Simulation summary

crystal & symmetry & theory & E$_{form}$ [eV atom⁻¹] \\
\hline
RbNaZn$_2$P$_2$ (rubidium sodium zinc phosphide) & Pmma & r2SCAN+rVV10 & -0.5 \\
Cu$_4$HfS$_3$ (copper hafnium sulfide) & P$\bar{4}$3m & HSE & -0.6 \\